Computed values

* ScTaC2 (P63/mmc): GGA-PBE lattice constant a 3.226 Å, lattice constant c 10.45 Å, density 8.812 g/cm³, mean distance to the nearest neighbour 2.256 Å, shortest distance from Sc to its first shell of neighbours 2.315 Å, longest distance from Sc to its first shell of neighbours 2.315 Å
* WMoSe4 (Pmma), +1% biaxial strain in the (100) plane: PBE+D3(BJ) lattice constant a 12.69 Å, lattice constant b 3.310 Å, lattice constant c 5.734 Å, density 8.214 g/cm³, mean distance to the nearest neighbour 2.535 Å, shortest distance from W to its first shell of neighbours 2.533 Å